First-principles data

crystal, symmetry, case, method, remark, core-level O 1s binding-energy shift (relative to the same site in the perfect crystal) [eV], core-level O 1s binding-energy shift (relative to the mean over O's sites in the perfect crystal) [eV]
InGaZnO4 (IGZO), "P2/m, no. 10", "V(O)–V(O) complex, Ga and Zn ordered in rows, charge +2, on the O site with 1 Zn at 1.98 Å and 3 In at 2.15 to 2.17 Å, atom: O with 2 Ga at 1.89 to 1.93 Å and 2 Zn at 2.04 to 2.09 Å, 4.3 Å from the defect", HSE06 ΔSCF on r2SCAN geometries, such values missed their lab check, 0.99, 1.27